Computed values

1. YCrFeSi2 (I-4m2), j: 0.6, double counting: fixed, kelvin: 600: PBEsol+DMFT at 600 K with J = 0.6 eV and a fixed double counting, paramagnetic paramagnetic DMFT band gap 0.0 eV, maximum single-axis long-lived local moment of the paramagnetic phase from DMFT 1.8 Bohr magnetons, highest DMFT-calculated instantaneous local moment along the quantization axis 2.54 Bohr magnetons
2. KAgBr3 (Pnma): r2SCAN+rVV10 calculated band gap 0.00 eV
3. PbSiF6 (R-3m): r2SCAN+rVV10 net magnetic moment μ 0.00 μB per atom
4. TaVH2Se4 (P-6m2): r2SCAN+rVV10 volume 16.3 Å^3/atom
5. Mg5Au2P4 (P-42m): PBE volume 20.5 Å^3/atom
6. NaTiAs (P4/nmm): r2SCAN calculated band gap 0.00 eV
7. Na2WTcO6 (P-1): r2SCAN+U volume 12.3 Å^3/atom
8. K2NaInBr4 (P4/mmm): HSE06 calculated lowest direct bandgap 2.36 eV